According to SevenNet-0 (machine-learned potential), GeN2OTi in Cc, monoclinic has a formation energy per atom of -1.2 eV atom⁻¹.